First-principles data

rev-vdW-DF2 predicts that CCH₂OH(a) → CCHOH(a) + H(a) on the Ru(0001) facet (remark: not checked against measurements) has a Δ_rE for separately adsorbed species of -0.45 eV. ωB97M-V//r2SCAN+rVV10 gives the reaction NH2* + Si(OH)(OtBu)3 → C12H27O4Si* + NH3 (Si(OH)(OtBu)3 = tris(tert-butoxy)(hydroxy)silane) on amorphous Si₃N₄ film surface with NH₂ and NH site densities of 4.3 and 4.3 nm⁻², respectively (1.16 nm² periodic slab model) (remark: not checked against measurements; its edge-sharing tetrahedra may be unusually reactive; one patch of a glass that a learned potential made; the slab has a lower form) a net reaction energy with reactants and products at infinite separation of -1.70 eV and an energy of the separated products relative to the separated reactants, with surface annealing of -1.93 eV. rev-vdW-DF2//r2SCAN+rVV10 predicts that the etch step *TiCl2 + *Cl → TiCl3(g) (the Ti is an adatom, and takes Cl from the terrace) on Ti(0001) bearing 0.8 terrace Cl per nm² (in-plane supercell area: 1.19 nm2) (remark: not checked against measurements; its electronic state is in doubt; other bonds change too; r2SCAN+rVV10's magnetism here may be an artefact; the open-shell product is less sure) has a ΔE_r for forming the separated products of 5.25 eV, a reaction energy of the product desorption step of 5.04 eV and a desorption energy of the gas-phase product from its most stable adsorbed configuration found of 4.92 eV. RPBE//rev-vdW-DF2 predicts that Ta(CH₃)₃Cl₂* + NH₃* formation from Ta(CH₃)₃(NH₃)Cl₂* on the (101̄1) plane of ε-TaN with a terminating N layer (remark: this method puts whole depositions too far uphill) has a Δ_rE for separately adsorbed species of -1.19 eV. optB88-vdW//rev-vdW-DF2 gives O–P bond cleavage in PO* to form O* and P* on Ni-terminated δ-Ni₂Si(100) (axis convention b < a < c) (remark: not checked against measurements; the surface itself rearranges) a Δ_rE for separately adsorbed species of -0.62 eV. r2SCAN+rVV10 gives the reaction [C2H3O2]* + Ru(PhEt)(Et-chd) → [C2H3O2]Ru(PhEt)* + Et-chd (Ru(PhEt)(Et-chd) = (1-ethyl-1,4-cyclohexadiene)(ethylbenzene)ruthenium) at a full inhibitor layer of acetic acid (bound by AcOH + OH* → C2H3O2* + H2O; 3.4 per nm²), less one molecule per cell, on a-SiO₂ slab with 4.1 surface OH per nm² (1.45 nm² periodic slab model) (remark: not checked against measurements; one patch of a glass that a learned potential made; the slab has a lower form) a net reaction energy with reactants and products at infinite separation of 2.33 eV. optB88-vdW//rev-vdW-DF2 predicts that *HCOOH → *HCOO + *H on CO*-precovered Rh(111), 6.0 CO* nm⁻² (periodic surface cell of 1.01 square nanometres) (remark: not checked against measurements) has a Δ_rE for separately adsorbed species of -0.37 eV. r2SCAN+rVV10 gives the reaction C4H10O3P* → C4H10O2P* + O* at a full inhibitor layer of butylphosphonic acid (bound by BuPO3H2 → PC4H10O3* + H*; 3.8 per nm²) on clean TiSi₂(001) with the C54 structure (1.57 nm² periodic slab model) (remark: this method missed its lab check on layers' densities and losses; the products may lie far above their lowest places; the slab has a lower form) a heat of reaction at the DFT energy level (ΔE), to adsorbed products of 0.39 eV. optB88-vdW//rev-vdW-DF2 gives the reaction Mo(cyclo[CCHCHCHCHCH])* → Mo* + cyclo[CCHCHCHCHCH]* on Mo(321) (remark: this method puts whole depositions too far uphill) a Δ_rE for separately adsorbed species of 0.35 eV. ωB97M-V//r2SCAN+rVV10 predicts that the reaction AlMe3 → AlMe2* + Me* (AlMe3 = trimethylaluminium) on a-Al₂O₃ slab with 7.2 surface OH per nm² (1.11 nm² periodic slab model) (remark: not checked against measurements; one patch of a glass that a learned potential made; other bonds change too; the slab has a lower form) has a reaction energy to the adsorbed products relative to the separated reactants (annealed surface) of -2.06 eV. RPBE//r2SCAN+rVV10 predicts that the etch step *Al + *Br → AlBr(g) (the Al is an adatom, and takes Br from the terrace) on Al(111) bearing 0.9 terrace Br per nm² (in-plane supercell area: 1.10 nm2) (remark: not checked against measurements) has a ΔE_r for forming the separated products of 0.48 eV, an E_rxn to the adsorbed product state of -0.28 eV, a reaction energy of the product desorption step of 0.76 eV, a reaction energy to the adsorbed product in its lowest form found of -0.67 eV and a desorption energy of the gas-phase product from its most stable adsorbed configuration found of 1.16 eV. r2SCAN+rVV10 gives the reaction BuSH → SBu* + H* (by S-H scission, opening one of the surface's Si-Si bonds; BuSH = butanethiol) on Si(100)-(2×1), with one Cl on each dimer atom (1.18 nm² cell) (remark: not checked against measurements) a final-state energy with products adsorbed, relative to reactants at infinite separation of 0.02 eV.